Computed values

[PET-OMat-S (machine-learned potential)] Pb2SSe (space group P-1), P-1 order: shear modulus (VRH average) = 24.45 GPa, Young's modulus E in the Hill approximation = 62.89 GPa, ω_max(Γ) of the simulation cell = 192.5 cm⁻¹, energy relative to the ordered C2/m structure = 1.190 meV atom⁻¹
[PET-OMat-S (machine-learned potential)] TiZrN (space group Pmn2_1): shear modulus (VRH average) = 106.5 GPa, Young's modulus E in the Hill approximation = 266.5 GPa, Hill-averaged Poisson ratio = 0.251, v_L (polycrystal) = 7.360 km s⁻¹, transverse acoustic velocity v_T in polycrystalline form = 4.246 km s⁻¹, Debye temperature (elastic) = 577.7 K
[MACE-MPA-0 (machine-learned potential)] cubic perovskite TaSrO3: shear modulus (VRH average) = 71.36 GPa, Young's modulus E in the Hill approximation = 189.4 GPa, elastic stiffness constant C11 = 348.5 GPa, elastic stiffness constant C12 = 99.90 GPa, elastic stiffness constant C44 = 48.35 GPa, Hill-averaged Poisson ratio = 0.327
[MACE-MPA-0 (machine-learned potential)] PdMgF4 (space group Cmmm): shear modulus (VRH average) = 31.53 GPa, Young's modulus E in the Hill approximation = 84.79 GPa
[SevenNet-l3i5+D3(BJ) (machine-learned potential)] ZnHgS2 (space group P3m1): shear modulus (VRH average) = 18.21 GPa, Young's modulus E in the Hill approximation = 49.87 GPa, elastic stiffness constant C11 = 83.27 GPa, elastic stiffness constant C12 = 52.96 GPa, elastic stiffness constant C13 = 45.88 GPa, elastic stiffness constant C33 = 119.7 GPa
[PET-MAD-S 1.6 (machine-learned potential)] simple cubic bismuth: shear modulus (VRH average) = 23.43 GPa, Young's modulus E in the Hill approximation = 60.19 GPa, elastic stiffness constant C11 = 118.5 GPa, elastic stiffness constant C12 = 10.44 GPa, elastic stiffness constant C44 = 12.34 GPa, Hill-averaged Poisson ratio = 0.284 [measured: Bi (R-3m): shear modulus = 12 GPa, Young's modulus = 31.7 GPa (298 K), Poisson's ratio = 0.33 (293 K, isotropic solid)]
[PET-OMAD-S (machine-learned potential)] SbGaAs2 (space group Pm): shear modulus (VRH average) = 9.61 GPa, Young's modulus E in the Hill approximation = 25.81 GPa
[PET-OMat-S+D3(BJ) (machine-learned potential)] cadmium pyrovanadate (Cd2V2O7) (space group Fd-3m): shear modulus (VRH average) = 88.61 GPa, Young's modulus E in the Hill approximation = 227.0 GPa, elastic stiffness constant C11 = 278.1 GPa, elastic stiffness constant C12 = 119.8 GPa, elastic stiffness constant C44 = 95.55 GPa, Hill-averaged Poisson ratio = 0.281
[PET-MAD-S 1.6+D3(BJ) (machine-learned potential)] W2GaCuO8 (space group P2): shear modulus (VRH average) = 51.21 GPa, Young's modulus E in the Hill approximation = 139.1 GPa
[SevenNet-l3i5 (machine-learned potential)] Hf3Ti5N8 (space group P4mm): shear modulus (VRH average) = 125.0 GPa, Young's modulus E in the Hill approximation = 321.6 GPa, energy relative to the ordered Pmmm structure = -4.483 meV atom⁻¹, Hill-averaged Poisson ratio = 0.286, v_L (polycrystal) = 6.914 km s⁻¹, transverse acoustic velocity v_T in polycrystalline form = 3.786 km s⁻¹
[EAM (force field)] Pd2Ni2Co (space group R3m): shear modulus (VRH average) = 53.04 GPa, Young's modulus E in the Hill approximation = 143.0 GPa, elastic stiffness constant C11 = 246.2 GPa, elastic stiffness constant C12 = 121.4 GPa, elastic stiffness constant C13 = 104.2 GPa, elastic stiffness constant C33 = 261.0 GPa
[PET-OMAD-S+D3(BJ) (machine-learned potential)] BaRbI3 (space group Pnma): shear modulus (VRH average) = 7.02 GPa, Young's modulus E in the Hill approximation = 18.27 GPa, Hill-averaged Poisson ratio = 0.302, v_L (polycrystal) = 2.260 km s⁻¹, transverse acoustic velocity v_T in polycrystalline form = 1.204 km s⁻¹, Debye temperature (elastic) = 115.8 K
[rigid-ion Morse (force field)] Sr2ZrSnO6 (space group Amm2) (remark: doubtful): shear modulus (VRH average) = 97.38 GPa, Young's modulus E in the Hill approximation = 244.9 GPa, Hill-averaged Poisson ratio = 0.257, v_L (polycrystal) = 7.215 km s⁻¹, transverse acoustic velocity v_T in polycrystalline form = 4.124 km s⁻¹, Debye temperature (elastic) = 566.7 K
[PET-OMat-S (machine-learned potential)] Al4PAs3 (space group Pmm2): shear modulus (VRH average) = 41.09 GPa, Young's modulus E in the Hill approximation = 103.3 GPa, Hill-averaged Poisson ratio = 0.257, H_V (empirical estimate) = 6.205 GPa, v_L (polycrystal) = 6.164 km s⁻¹, transverse acoustic velocity v_T in polycrystalline form = 3.526 km s⁻¹
[SevenNet-0 (machine-learned potential)] Y2Ba3O5F2 (space group I4/mmm): shear modulus (VRH average) = 37.18 GPa, Young's modulus E in the Hill approximation = 97.37 GPa, elastic stiffness constant C11 = 147.7 GPa, elastic stiffness constant C12 = 70.19 GPa, elastic stiffness constant C13 = 52.29 GPa, elastic stiffness constant C33 = 127.0 GPa
[DFT (PBEsol)] Zr2N2O (space group I4/mmm): shear modulus (VRH average) = 38.66 GPa, Young's modulus E in the Hill approximation = 107.2 GPa, ω_max(Γ) of the simulation cell = 817.8 cm⁻¹, Hill-averaged Poisson ratio = 0.386, v_L (polycrystal) = 6.973 km s⁻¹, transverse acoustic velocity v_T in polycrystalline form = 3.004 km s⁻¹